Compound & Space group & Case & Functional & Volume per atom [Å³ per atom] \\
\hline
WRu2Ni & P4/mmm & -2% uniaxial strain along [001] & r2SCAN+rVV10 & 13.1 \\
TaTiRh$_4$Al$_6$ & I4/mmm, tetragonal & - & mBEEF & 14.0 \\